Calculated properties

Q: What does r²SCAN give for Tl₂TiF₆ (space group P3̄m1, no. 164)?
A: The E_form is -3.00 eV atom⁻¹.

Task: estimate the r2SCAN+rVV10 result for half-Heusler LiMgBi.
Answer: E_form -0.53 eV atom⁻¹

Task: estimate the r2SCAN+rVV10 result for LiCuFe₂Te₄ (space group I4̄2m, no. 121).
Answer: E_form -0.22 eV atom⁻¹

Task: estimate the r²SCAN result for SrRu₃B₂ (space group P6/mmm, no. 191).
Answer: E_form -0.19 eV atom⁻¹

Task: estimate the HSE06 result for CsYW₂O₈ (space group Pccm, no. 49).
Answer: E_form -2.57 eV atom⁻¹

Task: estimate the r2SCAN+rVV10 result for Gd₈C₄Br₃ (space group R3̄m, no. 166).
Answer: E_form -0.97 eV atom⁻¹

Task: estimate the GGA-PBE result for LiRh₆Ga (space group Cmmm, no. 65).
Answer: E_form -0.21 eV atom⁻¹

Task: estimate the r2SCAN+rVV10 result for Sr₄Ag₂C₆Se₅ (space group P321, no. 150).
Answer: E_form -1.10 eV atom⁻¹

In experiments on VF4 (hexagonal), the formation enthalpy is -1403.3 kJ/mol (298 K).
Task: estimate the r2SCAN+U result for VF₄ (space group I4₁md, no. 109).
Answer: E_form -2.97 eV atom⁻¹

Task: estimate the GGA-PBE result for NaCoAlH₅ (space group P4/nmm, no. 129).
Answer: E_form -0.15 eV atom⁻¹

Q: What does r²SCAN give for LiCa4SnGe2 (space group I4/mcm)?
A: The E_form is -0.68 eV atom⁻¹.

Task: estimate the r²SCAN result for LiSi₄C₂N₃ (space group C222₁, no. 20).
Answer: E_form -0.81 eV atom⁻¹

Task: estimate the r²SCAN result for Sr₂HfTiO₆ (space group P4/mbm, no. 127).
Answer: E_form -3.54 eV atom⁻¹

Q: What does HSE06 give for MgAl2O(BO3)2 (space group R-3)?
A: The E_form is -2.87 eV atom⁻¹.

Task: estimate the r²SCAN result for Gd₂NF₃ (space group Pmc2₁, no. 26).
Answer: E_form -3.45 eV atom⁻¹

Task: estimate the r2SCAN+U result for MnFeIn₂O₆ (space group P6̄m2, no. 187).
Answer: E_form -1.89 eV atom⁻¹

Task: estimate the HSE06 result for Rb₂KScF₆ (space group P2₁/c, no. 14).
Answer: E_form -3.45 eV atom⁻¹

Task: estimate the r²SCAN result for Pd₆SnBi₂ (space group I4mm, no. 107).
Answer: E_form -0.35 eV atom⁻¹

In the lab, Ba(OH)2(H2O) (phase not stated) shows a formation enthalpy of -298.4 kcal/mol (298 K).
Q: What does GGA-PBE give for Ba(OH)2·H2O (space group Pmc21)?
A: The E_form is -1.47 eV atom⁻¹.

Q: What does r²SCAN give for TaNi₃ (space group P4/mmm, no. 123)?
A: The E_form is -0.32 eV atom⁻¹.

Task: estimate the r2SCAN+rVV10 result for NiMnSe₂ (space group R3m, no. 160).
Answer: E_form -0.52 eV atom⁻¹

Task: estimate the r2SCAN+U result for Ba₄FeO₅ (space group P4̄m2, no. 115).
Answer: E_form -2.60 eV atom⁻¹

Q: What does r²SCAN give for Mg4TlPb (space group P4/mmm)?
A: The E_form is -0.10 eV atom⁻¹.

Task: estimate the r²SCAN result for Na2Pt2In (space group C2/c).
Answer: E_form -0.38 eV atom⁻¹